Crystal; Symmetry; Functional; Magnetization [T]; Fermi-level spin polarization [%]
Ni9Ta2Ge; P4/mmm, tetragonal; r²SCAN; 0.054; 20